First-principles data

Crystal  System  Method  Remark  Rising-edge energy at 0.25 Mb in the O K-edge absorption spectrum [eV]  E_centroid (O K-edge XAS, 528–548 eV) [eV]  Photon energy of the 1st of 2 absorption maxima at the oxygen K edge [eV]  Energy of the 2nd of 2 peaks in the O K-edge XANES [eV]
a-InGaZnO4 model prepared by cooling at 3 K/ps  O atom (neighbours Zn at 1.96 Å (which has 4 O), Zn at 2.02 Å (4 O), Zn at 2.09 Å (4 O), In at 2.20 Å (6 O)), defect-free, melt-quenched sample 7, broadened by 1 eV, energy scale aligned to the experimental peak of ZnO  LAK with a full core hole on r²SCAN geometries  such values missed their lab check; a learned potential made the glass  531.91  538.13  534.0  536.5